{"compound": "BaPbCu4O4", "space_group": "I-4m2", "method": "SG4", "average volume per atom [Å³ per atom]": 15.3}
{"compound": "NiY6Br10", "space_group": "P-1", "system": "Br-site Te (TeBr) (site 4 of 5), 1 out of 20", "method": "N12", "remark": "doubtful: it includes the strain energy of another functional's geometry", "ΔE_sub [eV]": 1.54}
{"compound": "K2PdNiH6", "space_group": "P-3m1", "method": "r²SCAN", "unit-cell edge length a [Å]": 5.607, "c [Å]": 4.981, "ρ [g/cm³]": 3.053, "mean nearest-neighbour distance [Å]": 1.868, "minimum atomic pair distance r_min [Å]": 1.586}
{"compound": "Al4Cu3Ir4Mo(100)", "space_group": "C2", "system": "12.2 Å slab", "method": "r²SCAN", "density of states within about 0.2 eV of the Fermi energy [states/eV per atom]": 0.522}